Simulation summary

We ran HSEsol on the (100) surface plane of t-zirconium(IV) oxide (8.9 Å thick film) and found that its E_vac − E_VBM is 6.13 eV.